Crystal, Space group, Functional, Remark, Enthalpy of mixing ΔH_mix from the R3̄m end members Mn₂Fe₃ and Mn₂Ni₃ [meV/atom]
Mn₂FeNi₂, C2/m, BEEF-vdW, doubtful: it includes the strain energy of another functional's geometry, -34.80